First-principles data

[r²SCAN] ScPd14Ag [P4/mmm]: DOS near E_F (about ±0.4 eV) = 1.138 states/eV per atom
[OFR2] AlB2-type MgB2: DOS near E_F (about ±0.4 eV) = 0.230 states/eV per atom
[r²SCAN+D3(BJ)-ATM] CuNbO3 [P-1], (010) surface, 18.0 Å film: CBM depth below vacuum = 4.18 eV
[mBEEF] Ti3Fe2Al [P4/mmm], neutral Ti-on-Al antisite, 24-atom cell: DOS near E_F (about ±0.4 eV) = 0.611 states/eV per atom, spin polarisation near the Fermi level = -8.87 %, M_tot per cell = 1.342 μB, largest local magnetic moment (spin contribution) = 0.672 μB